Within rev-vdW-DF2//r²SCAN+rVV10, the reaction Si2H6 → SiH2(SiH3)* + H* on a-HfO2 (6.7 OH/nm²) (1.19 nm² supercell) (remark: not checked against measurements; one patch of a glass that a learned potential made; other bonds change too) is found to have an annealed-surface reaction energy, separated reactants to adsorbed products of 0.12 eV. Within r²SCAN+rVV10, the reaction [C2H6N]* + Mo(CO)6 → [C2H6N]Mo(CO)5* + CO at a full inhibitor layer of bis(dimethylamino)dimethylsilane (bound by SiMe2(NMe2)2 → SiC4H12N* + C2H6N*; 1.1 per nm²) on bare TiN(100) surface (1.78 nm² supercell) (remark: not checked against measurements; other bonds change too) is found to have an adsorbed-product state energy with respect to the isolated reactants of -0.52 eV and a reaction energy from the separated reactants to the separated products of 0.66 eV. Within optB88-vdW//r²SCAN+rVV10, the reaction O-H* + Co(iPr-amd)2 → O-Co(iPr-amd)* + HiPr-amd (Co(iPr-amd)2 = bis(N,N'-diisopropylacetamidinato)cobalt) on amorphous SiO2 with 4.1 OH per nm² (1.45 nm² cell) (remark: not checked against measurements; one patch of a glass that a learned potential made; the slab has a lower form) is found to have a reaction energy including product desorption, relative to the separated reactants, with the surface annealed of -0.57 eV. Within rev-vdW-DF2//r²SCAN+rVV10, the reaction HfCp(NMe2)3 → C11H22HfN3* + H* (by C-H scission; HfCp(NMe2)3 = (cyclopentadienyl)tris(dimethylamido)hafnium) at a full inhibitor layer of butyl(dimethylamino)dimethylsilane (bound by SiMe2(nBu)(NMe2) → SiC8H20N* + ½ H2; 1.9 per nm²), less one molecule per cell, on bare (0001) face of ruthenium (1.57 nm² supercell) (remark: not checked against measurements; the inhibitors move aside, over an unknown barrier) is found to have an adsorbed-product state energy with respect to the isolated reactants of -1.83 eV. The reaction [C2H2N3]* + Ru(tmm)(CO)3 → [C2H2N3]Ru(tmm)(CO)2* + CO (Ru(tmm)(CO)3 = tricarbonyl(trimethylenemethane)ruthenium) at a full inhibitor layer of 1,2,4-triazole (bound by triazole → C2H2N3* + ½ H2; 5.4 per nm²), less one molecule per cell, on bare (111) face of copper (1.48 nm² supercell) was studied in optB88-vdW//r²SCAN+rVV10 (remark: not checked against measurements), where its adsorbed-product state energy with respect to the isolated reactants equals 0.06 eV and its reaction energy from the separated reactants to the separated products equals 0.36 eV.